First-principles data

| crystal | system | method | remark | result |
|---|---|---|---|---|
| GeF$_3$-NH$_2$ + HF reaction in water (Ge–N cleavage, cluster model of an oxidized Ge nitride surface) | associative attack at 1 molar etchant, with 3 more water molecules included explicitly | DLPNO-CCSD(T)/CBS//B3LYP-D4 plus ωB97M-V/SMD solvation | this method missed its lab check | maximum Gibbs energy rise from the reactants or any minimum to a later transition state at 25 °C 93.4 kJ/mol; log10 of the pseudo-first-order Eyring rate constant per bond in s⁻¹ at 25 °C and 1 mol/L etchant -3.6 |
| aqueous cleavage of the Si-C bond of Si(OH)2F-CH2SiH3 (a cluster model of SiC or SiCO) by HF with H3O⁺ | extra explicit H2O: 3, etchant: 1 mol/L, preassociated, mechanism: associative, path: alternative to lowest found | LC-ωPBE-D3(BJ)/SMD//B3LYP-D4 | this method missed its lab check | maximum Gibbs energy rise from the reactants or any minimum to a later transition state at 25 °C 155.9 kJ/mol |
| Si–H bond scission by F⁻(aq) in the silicon model cluster Si(SiH$_3$)$_3$–H | with 6 extra explicit water molecules and 1 M etchant, via a direct route with no adduct, other than the lowest route identified | LC-ωPBE-D3(BJ)/SMD//B3LYP-D4 | this method missed its lab check | maximum Gibbs energy rise from the reactants or any minimum to a later transition state at 25 °C 121.6 kJ/mol |
| the aqueous cleavage of the Mo-O bond of MoO2(OH)-OMoO2OH (a cluster model of MoO3) by F⁻ | 6 further explicit waters, etchant at 1 mol/L, a path on which the metal first binds the new group | ωB97M-V/SMD//B3LYP-D4 | this method missed its lab check; rough, as its top isn't a saddle; the metal has fewer neighbors than in many solids, so may react far more easily than its film; the metal may hold too few waters; ωB97M-V's barriers on metals are below measured ones; forms with a further bridge, which can be much lower, were left out | maximum Gibbs energy rise from the reactants or any minimum to a later transition state at 25 °C 43.0 kJ/mol; log10 of the pseudo-first-order Eyring rate constant per bond in s⁻¹ at 25 °C and 1 mol/L etchant 5.3 |
| the aqueous cleavage of the In-N bond of In(OH)F(H2O)-NHIn(OH)2(H2O) (a cluster model of InN) by H3PO4 | 3 further explicit waters, etchant at 1 mol/L, an alternative to the lowest path found, a path on which the metal first binds the new group | ωB97M-V/C-PCM//B3LYP-D4 | this method missed its lab check; the metal has fewer neighbors than in many solids, so may react far more easily than its film; the metal may hold too few waters; ωB97M-V's barriers on metals are below measured ones; forms with a further bridge, which can be much lower, were left out | maximum Gibbs energy rise from the reactants or any minimum to a later transition state at 25 °C 79.8 kJ/mol |
| the aqueous oxidation of the Si-H bond of Si-H on the dimer of a nine-atom cage cut from Si(100) and capped with H (a cluster model of silicon) by ClO⁻ | 3 further explicit waters, etchant at 1 mol/L, multistep oxidation | PBE0-D3(BJ)/SMD//B3LYP-D4 | this method missed its lab check; only the oxidant's O transfer was searched, and its Cl transfer may be much faster | maximum Gibbs energy rise from the reactants or any minimum to a later transition state at 25 °C 70.2 kJ/mol; log10 of the pseudo-first-order Eyring rate constant per bond in s⁻¹ at 25 °C and 1 mol/L etchant 0.5 |
| F⁻-induced Si–O bond scission of Si(OH)$_3$-OH in water | etchant 1 mol dm⁻³, 1 additional explicit solvent water, associative mechanism | PBE0-D3(BJ)/SMD//B3LYP-D4 | this method missed its lab check; with so few waters the barrier may be far off | maximum Gibbs energy rise from the reactants or any minimum to a later transition state at 25 °C 61.8 kJ/mol; log10 of the pseudo-first-order Eyring rate constant per bond in s⁻¹ at 25 °C and 1 mol/L etchant 2.0 |
| cleavage of the Al–N bond by aqueous F⁻ in the Al(NH$_2$)$_2$(NH$_3$)-NHAl(NH$_2$)$_2$(NH$_3$) cluster model of AlN | explicit solvation by 3 further H2O, 1 mol dm⁻³ etchant, mechanism in which the metal first coordinates the new ligand | ωB97M-V/C-PCM//B3LYP-D4 | this method missed its lab check; the metal has fewer neighbors than in many solids, so may react far more easily than its film; the metal may hold too few waters; ωB97M-V's barriers on metals are below measured ones; forms with a further bridge, which can be much lower, were left out | maximum Gibbs energy rise from the reactants or any minimum to a later transition state at 25 °C 67.0 kJ/mol; log10 of the pseudo-first-order Eyring rate constant per bond in s⁻¹ at 25 °C and 1 mol/L etchant 1.0 |
| W–N bond scission in WO$_2$(OH)-NHWO$_2$OH (oxidized W nitride surface cluster) by aqueous HF in the presence of H$_3$O⁺ | route starting with metal binding of the new group, in 1 M pre-associated etchant with 3 extra explicit solvent waters | r²SCAN-D4/SMD//B3LYP-D4 | this method missed its lab check; the metal has fewer neighbors than in many solids, so may react far more easily than its film; the metal may hold too few waters; ωB97M-V's barriers on metals are below measured ones; forms with a further bridge, which can be much lower, were left out | maximum Gibbs energy rise from the reactants or any minimum to a later transition state at 25 °C 22.7 kJ/mol; log10 k (Eyring, per bond, k in s⁻¹, 25 °C, 1 M preassociated etchant) 8.8 |
| reaction in water in which H$_2$SO$_5$ oxidizes the Si–C bond of Si(OSiH$_3$)$_2$(OH)-CH$_3$ (a molecular model of an organosilicate low-k material) | +3 explicit H2O, [preassociated etchant] = 1 M, stepwise oxidation | LC-ωPBE-D3(BJ)/SMD//B3LYP-D4 | this method missed its lab check; B3LYP-D4 and ωB97M-V disagree, so the saddle may be misplaced | maximum Gibbs energy rise from the reactants or any minimum to a later transition state at 25 °C 191.6 kJ/mol; log10 k (Eyring, per bond, k in s⁻¹, 25 °C, 1 M preassociated etchant) -20.8 |
| the aqueous cleavage of the In-Sb bond of In(OH)2(H2O)-SbH2 (a cluster model of InSb) by HBr | 3 further explicit waters, etchant at 1 mol/L, its parts already together, an alternative to the lowest path found, a path on which the metal first binds the new group | PBE0-D3(BJ)/SMD//B3LYP-D4 | this method missed its lab check; the metal has fewer neighbors than in many solids, so may react far more easily than its film; the metal may hold too few waters; ωB97M-V's barriers on metals are below measured ones | maximum Gibbs energy rise from the reactants or any minimum to a later transition state at 25 °C 137.5 kJ/mol |
| aqueous-phase H$_3$PO$_4$ attack that cleaves the Y–O bond of the Y-silicate model cluster Y(OH)$_2$(H$_2$O)-OSi(OH)$_3$ | 3 addl. explicit H2O, 1 M etchant, alt. path (not lowest found), ligand association at the metal first | LC-ωPBE-D3(BJ)/SMD//B3LYP-D4 | this method missed its lab check; the metal has fewer neighbors than in many solids, so may react far more easily than its film; the metal may hold too few waters; ωB97M-V's barriers on metals are below measured ones; forms with a further bridge, which can be much lower, were left out | maximum Gibbs energy rise from the reactants or any minimum to a later transition state at 25 °C 44.7 kJ/mol |